| formula | space group | functional | remark | effective mass of electrons [m₀] |
|---|---|---|---|---|
| HfOsIrAl | F-43m | DFT-r2SCAN | doubtful | 0.40 |
| Sr4S2BrCl3 | Cm | optB88-vdW | - | 0.33 |
| InAl5P6 | R3 | SCAN | - | 0.33 |
| MgBeSi2As4 | I-4 | DFT-r2SCAN | - | 0.38 |
| AlInV2O8 | C2/m | DFT (LDA) | doubtful | 4.80 |
| Ag2CdSiSe4 | I-42m | DFT (LDA) | - | 0.06 |
| Na3HF2 | Immm | HLE16 | - | 0.83 |
| Rb2ScInIBr5 | P1 | DFT-r2SCAN | doubtful | 1.24 |